First-principles data

With harmonic transition-state theory on optB88-vdW//rev-vdW-DF2, we obtain for the reaction RuO(tmm)* → Ru(tmm)* + O* on Ru(10-15) (tmm: trimethylenemethane) (remark: the same calculation in rev-vdW-DF2 missed its lab check on barriers) a log10 of the forward rate coefficient in s⁻¹ at 200 °C of 5.8, a log10 of the forward rate coefficient in s⁻¹ at 300 °C of 7.0, a log10 of the forward rate coefficient in s⁻¹ at 400 °C of 7.9 and a log10 of the reverse rate constant in s⁻¹ at 300 °C, per site at unit coverages of 5.6.

Calculations on detachment of the CCHCHCHCH ring from Mo(cyclo[CCHCHCHCH])* on Mo(321), with both the ring and Mo remaining adsorbed with harmonic transition-state theory on optB88-vdW//rev-vdW-DF2 (remark: the same calculation in rev-vdW-DF2 missed its lab check on barriers) yield a log10 of the forward rate coefficient in s⁻¹ at 200 °C of 8.2, a log10 of the forward rate coefficient in s⁻¹ at 300 °C of 9.0, a log10 of the forward rate coefficient in s⁻¹ at 400 °C of 9.6 and a log10 of the reverse rate constant in s⁻¹ at 300 °C, per site at unit coverages of 8.9.